Computed values

[r²SCAN] amorphous Ga-Zn mixed oxide with a molar Ga-to-Zn ratio of 5:1, O atom (bonded to 3 Ga; 2.83 Å from the defect) at an O vacancy holding one H (charge +1; as H on metal; the missing O was bonded to 3 Ga; nearest metals Ga at 1.8 Å, Ga at 2.3 Å, Ga at 3.1 Å, Zn at 3.1 Å and Ga at 3.5 Å) (remark: not checked against measurements; a learned potential made the glass; without the cell's charged background, about 0.2 eV higher per unit of positive charge; with the core hole its sign may differ): initial-state O 1s binding energy relative to the average for oxygen in the defect-free film = 0.49 eV, O 1s binding energy shift in the initial-state approximation, relative to the same atom without the defect = -0.09 eV
[r²SCAN] amorphous In-Zn mixed oxide with a molar In-to-Zn ratio of 1:1, O atom (bonded to 1 In and 2 Zn; 2.96 Å from the defect) at interstitial H (charge +1; as a hydroxyl; nearest metals Zn at 2.5 Å, Zn at 2.6 Å, Zn at 2.6 Å, In at 2.6 Å and In at 2.8 Å) (remark: not checked against measurements; a learned potential made the glass; without the cell's charged background, about 0.2 eV higher per unit of positive charge; with the core hole its sign may differ): initial-state O 1s binding energy relative to the average for oxygen in the defect-free film = -0.36 eV, O 1s binding energy shift in the initial-state approximation, relative to the same atom without the defect = 0.04 eV
[r²SCAN] amorphous In-Zn oxide (In:Zn = 1:5), O atom (bonded to 4 Zn; 3.85 Å from the defect) at interstitial H (charge -1; as a hydroxyl; nearest metals Zn at 2.3 Å, Zn at 2.3 Å, Zn at 2.5 Å, Zn at 2.5 Å and In at 2.6 Å) (remark: not checked against measurements; a learned potential made the glass; it may ionize in a larger cell; metals trap two of the electrons, and in HSE06 such forms are almost never as stable as charge +1; without the cell's charged background, about 0.2 eV higher per unit of positive charge; with the core hole its sign may differ): initial-state O 1s binding energy relative to the average for oxygen in the defect-free film = 0.09 eV, O 1s binding energy shift in the initial-state approximation, relative to the same atom without the defect = 0.57 eV
[r²SCAN] amorphous multicomponent oxide with In, Ga and Zn cations in a mole ratio of 1:2:1, O atom (bonded to 1 In, 1 Ga and 1 Zn; 3.03 Å from the defect) at an O vacancy holding one H (charge +1; as H on metal; the missing O was bonded to 1 In and 2 Ga; nearest metals Ga at 1.6 Å, Ga at 2.8 Å, In at 2.8 Å, In at 2.9 Å and Zn at 3.2 Å) (remark: not checked against measurements; a learned potential made the glass; without the cell's charged background, about 0.2 eV higher per unit of positive charge; with the core hole its sign may differ): initial-state O 1s binding energy relative to the average for oxygen in the defect-free film = 0.25 eV, O 1s binding energy shift in the initial-state approximation, relative to the same atom without the defect = 0.15 eV